Computed values

According to optB86b-vdW on r2SCAN geometries, Cu on Ni's site in NiAl (Pm-3m) (rich limits set by the pure elements or spontaneous vacancies, ignoring other compounds) (remark: not checked against measurements) has a Cu impurity formation energy in the Ni-rich limit, referenced to bulk Cu of 0.80 eV and a Cu impurity formation energy in the Al-rich limit, referenced to bulk Cu of -0.26 eV.